Simulation summary

ballistically displaced Al in GaAs subjected to +2.5% strain; PBEsol Born-Oppenheimer dynamics; atomic displacement threshold energy (E_d): 6.99 eV
ballistically displaced Hg in InSb subjected to −1% strain; VASP (LDA); atomic displacement threshold energy (E_d): 5.03 eV; minimum incident electron energy to displace an atom: 344 keV; vacancy–interstitial pair formation energy: 2.28 eV; barrier height for the return path: 0.205 eV
Cd knocked out of GaSb at −2% strain; VASP (LDA); atomic displacement threshold energy (E_d): 6.67 eV; minimum incident electron energy to displace an atom: 270 keV; vacancy–interstitial pair formation energy: 2.56 eV; barrier height for the return path: 0.295 eV
Ge knocked out of AlP at −1% strain; VASP (LDA); atomic displacement threshold energy (E_d): 10.8 eV; vacancy–interstitial pair formation energy: 6.59 eV; barrier height for the return path: 0.860 eV; defect-pair relaxation volume V_rel: -0.781 Å³
Hg knocked out of AlAs at −1.6% strain; VASP (LDA); atomic displacement threshold energy (E_d): 9.07 eV; minimum incident electron energy to displace an atom: 542 keV; vacancy–interstitial pair formation energy: 4.22 eV; defect-pair relaxation volume V_rel: -9.71 Å³
In knocked out of AlAs at +1% strain; VASP (LDA); atomic displacement threshold energy (E_d): 10.6 eV; vacancy–interstitial pair formation energy: 5.29 eV; barrier height for the return path: 0.365 eV; defect-pair relaxation volume V_rel: -3.52 Å³
ballistically displaced In in InP subjected to −2.5% strain; PBEsol Born-Oppenheimer dynamics; atomic displacement threshold energy (E_d): 11.0 eV
ballistically displaced Cd in GaP subjected to +0.8% strain; VASP (LDA); atomic displacement threshold energy (E_d): 9.06 eV; minimum incident electron energy to displace an atom: 347 keV; vacancy–interstitial pair formation energy: 4.50 eV; barrier height for the return path: 0.285 eV